Compound & Case & Theory & Remark & Result \\
\hline
gas-phase bond fission of TiF2(OH) yielding TiF(OH) + F & - & r2SCAN-D4//ωB97X-D3(BJ) & not checked against measurements & bond dissociation energy at 0 K 6.47 eV \\
zincblende GaP & O_i defect, in the lowest-energy configuration along its migration path & DFT-PBEsol & not checked against measurements & relaxation volume (charge 0) 12.0 Å³ \\
beta-Si3N4 & C_Si-H_i associate, lowest-energy configuration for each charge state & hybrid DFT (HSE06) & not checked against measurements & change in formation energy at a hydrostatic volume change of -1.5% (charge -1, Fermi level at the valence band top) -82 meV; change in formation energy at a hydrostatic volume change of +1.5% (charge -1, Fermi level at the valence band top) 68 meV; change in formation energy at -2% biaxial strain in the (001) plane (charge -1, Fermi level at the valence band top) 75 meV; change in formation energy at +2% biaxial strain in the (001) plane (charge -1, Fermi level at the valence band top) -187 meV; change in formation energy at -1% strain under uniaxial stress along [100] in the most favourable orientation (charge -1, Fermi level at the valence band top) -41 meV; change in formation energy at +1% strain under uniaxial stress along [100] in the most favourable orientation (charge -1, Fermi level at the valence band top) -85 meV \\
a-SiO2 with a surface OH coverage of 4.1 per nm² & reaction OH* + triazole → C2H2N3* + H2O (triazole = 1,2,4-triazole), supercell area of 1.45 nm² & ωB97M-V//r2SCAN+rVV10 & r2SCAN+rVV10 missed its lab check on barriers; one patch of a glass that a learned potential made; the slab has a lower form & activation barrier (from the adsorbed state) 1.42 eV; transition-state energy (relative to the separated reactants) 0.16 eV \\